* Ba3Ti2O7 (space group Fmm2), -1.5% uniaxial strain along [010]: r²SCAN+D3(BJ)+SOC calculated direct band gap 2.876 eV
* cubic MgYCo₄ (space group No. 216): PBEsol magnetic moment per atom 0.8 μB/atom
* Sc2SeTe2 (space group R-3m), +1.5% shear strain between [1-100] and [11-20]: rVV10 (remark: without LO-TO splitting) maximum zone-center phonon frequency (no LO-TO splitting) 252 cm-1
* monoclinic Sc₂S₃ (space group No. 12): GAM cell volume per atom 22 Å3/atom